Computed values

Task: estimate the GGA-PBEsol result for t-ZrO2:Ba (P42/nmc) with 3.12% Ba on the cation sublattice and 1.56% charge-compensating V_O on the O sublattice (in-plane lattice fixed to the polar phase's (001) plane at -3% biaxial strain, most stable orientation of this phase, one Zr31BaO63 special quasirandom structure) (remark: the same calculation in r2SCAN+rVV10 missed its lab check; functionals disagree widely).
Answer: direction-averaged clamped-strain static permittivity 50.2, out-of-plane static permittivity at constant strain, with the four-fold axis perpendicular to the film 22.2, smallest principal static relative permittivity, strain-clamped 22.1, intermediate principal clamped static permittivity ε^S 59.1 and largest principal static relative permittivity ε^S 69.2

Q: What does GGA-PBEsol give for rutile TiO2 ((111) film at -0.5% biaxial strain, space group C2/m, the ideal rutile cell's axes a ≤ b, single domain at 0 K and fixed strain) (remark: the same calculation in r2SCAN+rVV10 missed its lab check; functionals disagree over twofold along one direction; its symmetry isn't settled; undoped rutile TiO2 comes out much too soft)?
A: The mean static dielectric constant ε_0 is 442, the static out-of-plane permittivity is 650, the static dielectric constant along a is 293, the b-axis static dielectric constant is 293 and the static ε_r along c is 740.

Task: estimate the GGA-PBEsol result for t-Hf0.5Zr0.5O2:La (P42/nmc) with 12.5% La on the cation sublattice and 3.12% charge-compensating V_O on the O sublattice (zero external stress, random alloy modelled by one Hf14Zr14La4O62 SQS) (remark: the same calculation in r2SCAN+rVV10 missed its lab check; the tetragonal cell is distorted, and is tetragonal only on average).
Answer: direction-averaged clamped-strain static permittivity 36.3, smallest principal static relative permittivity, strain-clamped 29.7, intermediate principal clamped static permittivity ε^S 35.2 and largest principal static relative permittivity ε^S 44.1

Q: What does r2SCAN+rVV10 with PBEsol's Born charges and ε∞ give for the perovskite modification of SrSnO3 ((110)-oriented film under 0% biaxial strain, Pnma phase, pseudocubic axes with a ≤ b, single domain, constant strain, T = 0 K) (remark: not checked against measurements; functionals give different space groups)?
A: The mean static dielectric constant ε_0 is 16.0, the static out-of-plane permittivity is 16.1, the static dielectric constant along a is 16.3, the b-axis static dielectric constant is 15.9 and the static ε_r along c is 15.8.

Task: estimate the DFT-LDA result for a rutile-type TiO2–HfO2 superlattice with (001) interfaces (7 and 1 cation planes in turn, stress-free, space group Pmna, the ideal rutile cell's axes a ≤ b, single domain at 0 K and fixed strain) (remark: the same calculation in r2SCAN+rVV10 missed its lab check; undoped rutile TiO2 comes out much too soft).
Answer: mean static dielectric constant ε_0 174, static dielectric constant perpendicular to the layers 231, static dielectric constant along a 145, b-axis static dielectric constant 145 and static ε_r along c 231

Q: What does r2SCAN+rVV10 give for N-substituted o-HfO2 (Pca2₁, polar) with N on 3.12% of anion sites and compensating vacancies on 1.56% of O sites ((111) thin film biaxially strained by -2%, Hf32O61N2 simulation cell) (remark: not checked against measurements)?
A: The direction-averaged clamped-strain static permittivity is 20.0, the film k value (static, out-of-plane, fixed strain) is 21.3, the average high-frequency dielectric constant ε_∞ is 4.82, the κ along the long axis a (static, fixed strain) is 18.0, the ε_b at fixed strain (static) is 20.8 and the ε_33^S (static, polar axis c) is 21.2.

Q: What does GGA-PBEsol give for a perovskite SrTiO3 supercell of 4 formula units with 1 Ti replaced by Ga and 1 H added interstitially (stress-free Pm cell, most stable ordering found, pseudocubic frame with a ≤ b ≤ c, single-domain state at 0 K, strain held fixed) (remark: the same calculation in r2SCAN+rVV10 missed its lab check; a very soft mode makes the permittivity uncertain along one axis; functionals disagree over twofold along one direction; the cell is polar, so this may be a frozen ferroelectric's response; omits the quantum motion that keeps real SrTiO3 non-polar)?
A: The mean static dielectric constant ε_0 is 154, the static dielectric constant along a is 64.3, the b-axis static dielectric constant is 325 and the static ε_r along c is 74.1.

Q: What does GGA-PBEsol give for vacancy-compensated Mg-doped Pca2₁ HfO2, Mg on 3.12% of cation sites and vacancies on 1.56% of O sites ((111) film, +2% biaxial strain, one Hf31MgO63 SQS) (remark: not checked against measurements)?
A: The direction-averaged clamped-strain static permittivity is 24.6, the film k value (static, out-of-plane, fixed strain) is 23.0, the average high-frequency dielectric constant ε_∞ is 5.05, the κ along the long axis a (static, fixed strain) is 21.0, the ε_b at fixed strain (static) is 27.0 and the ε_33^S (static, polar axis c) is 25.8.

Task: estimate the HSE result for Hf0.5Zr0.5O2, polar orthorhombic Pca21 structure, O sublattice 3.12% vacant with no charge compensation (zero external stress, random alloy modelled by one Hf16Zr16O62 SQS) (remark: not checked against measurements).
Answer: direction-averaged clamped-strain static permittivity 22.6, average high-frequency dielectric constant ε_∞ 4.89, κ along the long axis a (static, fixed strain) 19.8, ε_b at fixed strain (static) 24.3 and ε_33^S (static, polar axis c) 23.6

Task: estimate the GGA-PBEsol result for the tetragonal (P42/nmc) phase of ZrO2 with cation-site Nb on 3.12% of cation sites and anion-site N on 1.56% of anion sites (zero external stress, random alloy modelled by one Zr31NbO63N SQS) (remark: the same calculation in r2SCAN+rVV10 missed its lab check).
Answer: direction-averaged clamped-strain static permittivity 51.9, smallest principal static relative permittivity, strain-clamped 19.9, intermediate principal clamped static permittivity ε^S 67.2 and largest principal static relative permittivity ε^S 68.6

Task: estimate the DFT-LDA result for Si-doped monoclinic HfO2 (P21/c) with 6.25% of cation sites substituted (in-plane lattice fixed to the polar phase's (111) plane at -1% biaxial strain, most stable orientation of this phase, one Hf30Si2O64 special quasirandom structure) (remark: not checked against measurements; the monoclinic phase is strongly distorted).
Answer: direction-averaged clamped-strain static permittivity 21.5, static permittivity normal to the film at fixed strain, with its long axis at about 55° to the film's normal, its twofold axis at about 55° to the film's normal and the normal within its acute angle 19.3, average high-frequency dielectric constant ε_∞ 4.89, smallest principal static relative permittivity, strain-clamped 15.3, intermediate principal clamped static permittivity ε^S 21.0 and largest principal static relative permittivity ε^S 28.1

Q: What does HSE give for polar orthorhombic (Pca21) ZrO2 with Ga on 3.12% of the cation sites and F on 1.56% of the anion sites (stress-free, one quasi-random Zr31GaO63F cell)?
A: The direction-averaged clamped-strain static permittivity is 24.7, the κ along the long axis a (static, fixed strain) is 20.8, the ε_b at fixed strain (static) is 26.5 and the ε_33^S (static, polar axis c) is 26.9.

Q: What does r²SCAN give for polar Pca2₁ ZrO2 with cation-site Al and anion-site F fractions of 3.12% and 1.56% respectively (zero external stress, random alloy modelled by one Zr31AlO63F SQS)?
A: The direction-averaged clamped-strain static permittivity is 25.6, the κ along the long axis a (static, fixed strain) is 21.1, the ε_b at fixed strain (static) is 27.6 and the ε_33^S (static, polar axis c) is 28.1.

Task: estimate the HSE result for monoclinic (P21/c) Hf0.5Zr0.5O2 with Er on 12.5% of the cation sites and compensating vacancies on 3.12% of the O sites (stress-free, one quasi-random Hf14Zr14Er4O62 cell).
Answer: direction-averaged clamped-strain static permittivity 17.8, smallest principal static relative permittivity, strain-clamped 15.6, intermediate principal clamped static permittivity ε^S 18.1 and largest principal static relative permittivity ε^S 19.7

Q: What does r²SCAN give for HfO2 (polar orthorhombic, No. 29) doped with Mg and Ta on 6.25% and 12.5% of the cation sites respectively (zero external stress, random alloy modelled by one Hf26Ta4Mg2O64 SQS)?
A: The direction-averaged clamped-strain static permittivity is 23.0, the κ along the long axis a (static, fixed strain) is 20.1, the ε_b at fixed strain (static) is 25.1 and the ε_33^S (static, polar axis c) is 23.8.

Q: What does r2SCAN+rVV10 give for HfO2 in the tetragonal P42/nmc phase (film constrained in plane to the (111) net of the polar phase, biaxially strained by +1%, in its own energetically favored orientation) (remark: this method missed its lab check; functionals disagree widely)?
A: The direction-averaged clamped-strain static permittivity is 115.2, the static permittivity normal to the film at fixed strain, with its fourfold axis at about 55° to the film's normal is 52.7, the smallest principal static relative permittivity, strain-clamped is 16.6, the intermediate principal clamped static permittivity ε^S is 75.6 and the largest principal static relative permittivity ε^S is 253.5.

Q: What does r2SCAN+rVV10 with PBEsol's Born charges and ε∞ give for rutile-type TiO2 with 1 Ge substituted for Ti per 8 formula units ((110) epilayer, in-plane biaxial strain +2%, space group C2/m, rutile prototype axes a ≤ b, monodomain, strain clamped, T = 0 K) (remark: this method missed its lab check; functionals disagree on whether it's polar; for one orientation of the dopants; the soft mode is very sensitive to the pseudopotentials; undoped rutile TiO2 comes out much too soft)?
A: The mean static dielectric constant ε_0 is 660, the static out-of-plane permittivity is 130, the static dielectric constant along a is 339, the b-axis static dielectric constant is 339 and the static ε_r along c is 1310.

Q: What does DFT-LDA give for the tetragonal (P42/nmc) phase of Hf0.5Zr0.5O2 with cation-site Y on 3.12% of cation sites and anion-site H on 1.56% of anion sites (zero external stress, random alloy modelled by one Zr16Hf15YO63H SQS) (remark: the same calculation in r2SCAN+rVV10 missed its lab check; functionals disagree widely)?
A: The direction-averaged clamped-strain static permittivity is 45.6, the smallest principal static relative permittivity, strain-clamped is 19.7, the intermediate principal clamped static permittivity ε^S is 57.5 and the largest principal static relative permittivity ε^S is 59.5.

Q: What does DFT-LDA give for monoclinic (P21/c) HfO2:Ce, 6.25% cation substitution, dopants in successive adjacent cation planes perpendicular to the polar phase's c direction (Hf30Ce2O64 supercell, zero stress)?
A: The direction-averaged clamped-strain static permittivity is 18.3, the smallest principal static relative permittivity, strain-clamped is 15.1, the intermediate principal clamped static permittivity ε^S is 19.0 and the largest principal static relative permittivity ε^S is 20.9.

Q: What does r2SCAN+rVV10 give for polar orthorhombic (Pca2_1) HfO2, Al on 6.25% of cation sites, Si on 3.12% of cation sites, compensating O vacancies on 1.56% of O sites (zero external stress, random alloy modelled by one Hf29Al2SiO63 SQS)?
A: The direction-averaged clamped-strain static permittivity is 26.0, the κ along the long axis a (static, fixed strain) is 18.7, the ε_b at fixed strain (static) is 25.2 and the ε_33^S (static, polar axis c) is 34.0.

Q: What does r²SCAN give for vacancy-compensated Mg-doped Pca2₁ Hf0.5Zr0.5O2, Mg on 3.12% of cation sites and vacancies on 1.56% of O sites (zero external stress, random alloy modelled by one Zr16Hf15MgO63 SQS)?
A: The direction-averaged clamped-strain static permittivity is 23.6, the κ along the long axis a (static, fixed strain) is 20.3, the ε_b at fixed strain (static) is 25.2 and the ε_33^S (static, polar axis c) is 25.3.

Q: What does r2SCAN+rVV10 give for polar orthorhombic ZrO2 containing Si on 3.12% of cation sites and uncompensated V_O on 3.12% of O sites (zero external stress, random alloy modelled by one Zr31SiO62 SQS) (remark: not checked against measurements)?
A: The direction-averaged clamped-strain static permittivity is 25.7, the average high-frequency dielectric constant ε_∞ is 5.51, the κ along the long axis a (static, fixed strain) is 21.5, the ε_b at fixed strain (static) is 27.3 and the ε_33^S (static, polar axis c) is 28.2.

Q: What does HSE give for polar orthorhombic (Pca21) Hf0.5Zr0.5O2 with Cr on 12.5% of the cation sites and compensating vacancies on 3.12% of the O sites (stress-free, one quasi-random Hf14Zr14Cr4O62 cell)?
A: The direction-averaged clamped-strain static permittivity is 22.9, the κ along the long axis a (static, fixed strain) is 19.0, the ε_b at fixed strain (static) is 23.2 and the ε_33^S (static, polar axis c) is 26.5.

Task: estimate the r²SCAN result for P42/nmc tetragonal HfO2 containing 6.25% aluminum and 6.25% tantalum on the metal sites (zero external stress, random alloy modelled by one Hf28Al2Ta2O64 SQS) (remark: the same calculation in r2SCAN+rVV10 missed its lab check; the tetragonal cell is distorted, and is tetragonal only on average).
Answer: direction-averaged clamped-strain static permittivity 22.9, smallest principal static relative permittivity, strain-clamped 16.2, intermediate principal clamped static permittivity ε^S 25.0 and largest principal static relative permittivity ε^S 27.6

Task: estimate the GGA-PBEsol result for an anatase TiO2 supercell of 16 formula units with 1 Sc substituting for Ti and 1 F for O (lowest arrangement found, stress-free, space group Pmm2, the ideal anatase cell's axes a ≤ b, single domain at 0 K and fixed strain) (remark: the same calculation in r2SCAN+rVV10 missed its lab check).
Answer: mean static dielectric constant ε_0 53.6, static dielectric constant along a 57.2, b-axis static dielectric constant 76.6 and static ε_r along c 27.1

Task: estimate the GGA-PBEsol result for tetragonal P42/nmc ZrO2 with Ge substituting 6.25% of the cations (in-plane lattice fixed to the polar phase's (111) plane at +2% biaxial strain, most stable orientation of this phase, one Zr30Ge2O64 special quasirandom structure) (remark: the same calculation in r2SCAN+rVV10 missed its lab check; the tetragonal cell is distorted, and is tetragonal only on average).
Answer: direction-averaged clamped-strain static permittivity 37.3, static permittivity normal to the film at fixed strain, with its fourfold axis at about 55° to the film's normal 29.7, smallest principal static relative permittivity, strain-clamped 20.6, intermediate principal clamped static permittivity ε^S 35.7 and largest principal static relative permittivity ε^S 55.5

Q: What does r2SCAN+rVV10 give for tetragonal (P42/nmc) HfO2 with Al on 12.5% of the cation sites and compensating vacancies on 3.12% of the O sites (stress-free, one quasi-random Hf28Al4O62 cell) (remark: this method missed its lab check; the tetragonal cell is distorted, and is tetragonal only on average)?
A: The direction-averaged clamped-strain static permittivity is 32.1, the smallest principal static relative permittivity, strain-clamped is 19.3, the intermediate principal clamped static permittivity ε^S is 29.3 and the largest principal static relative permittivity ε^S is 47.7.

Task: estimate the r²SCAN result for ZrO2:Lu (6.25 cat%) in the monoclinic P21/c phase with compensating V_O on 1.56% of sites (in-plane lattice fixed to the polar phase's (001) plane at +2% biaxial strain, most stable orientation of this phase, one Zr30Lu2O63 special quasirandom structure) (remark: not checked against measurements).
Answer: direction-averaged clamped-strain static permittivity 19.7, static permittivity normal to the film at fixed strain, with its long axis in the film's plane and its twofold axis in the film's plane 22.0, average high-frequency dielectric constant ε_∞ 4.76, smallest principal static relative permittivity, strain-clamped 16.7, intermediate principal clamped static permittivity ε^S 20.2 and largest principal static relative permittivity ε^S 22.1

Q: What does r2SCAN+rVV10 with PBEsol's Born charges and ε∞ give for rutile TiO2 with 1 Hf for Ti in 8 formula units ((110) film clamped to the lattice of SnO2, space group Cm, the ideal rutile cell's axes a ≤ b, single domain at 0 K and fixed strain) (remark: this method missed its lab check; functionals give different space groups; for one orientation of the dopants; the cell is polar, so this may be a frozen ferroelectric's response; undoped rutile TiO2 comes out much too soft)?
A: The mean static dielectric constant ε_0 is 107, the static out-of-plane permittivity is 108, the static dielectric constant along a is 81.4, the b-axis static dielectric constant is 81.4 and the static ε_r along c is 158.

Task: estimate the DFT-LDA result for tetragonal P42/nmc Hf0.5Zr0.5O2 with Ce substituting 6.25% of the cations (in-plane lattice fixed to the polar phase's (111) plane at -2% biaxial strain, most stable orientation of this phase, one Hf15Zr15Ce2O64 special quasirandom structure) (remark: the same calculation in r2SCAN+rVV10 missed its lab check; the tetragonal cell is distorted, and is tetragonal only on average).
Answer: direction-averaged clamped-strain static permittivity 27.7, static permittivity normal to the film at fixed strain, with its fourfold axis at about 55° to the film's normal 28.6, smallest principal static relative permittivity, strain-clamped 18.1, intermediate principal clamped static permittivity ε^S 31.1 and largest principal static relative permittivity ε^S 34.0

Q: What does DFT-LDA give for vacancy-compensated Ga-doped Pca2₁ Hf0.5Zr0.5O2, Ga on 6.25% of cation sites and vacancies on 1.56% of O sites ((001) film, -3% biaxial strain, one Hf15Zr15Ga2O63 SQS) (remark: not checked against measurements)?
A: The direction-averaged clamped-strain static permittivity is 22.8, the film k value (static, out-of-plane, fixed strain) is 27.2, the average high-frequency dielectric constant ε_∞ is 5.30, the κ along the long axis a (static, fixed strain) is 18.8, the ε_b at fixed strain (static) is 22.5 and the ε_33^S (static, polar axis c) is 27.2.

Q: What does r²SCAN give for polar orthorhombic ZrO2 with Ti substituting for 6.25% of the cations ((111) film, -1% biaxial strain, one Zr30Ti2O64 SQS) (remark: not checked against measurements)?
A: The direction-averaged clamped-strain static permittivity is 27.4, the film k value (static, out-of-plane, fixed strain) is 27.9, the average high-frequency dielectric constant ε_∞ is 5.15, the κ along the long axis a (static, fixed strain) is 22.9, the ε_b at fixed strain (static) is 29.4 and the ε_33^S (static, polar axis c) is 29.8.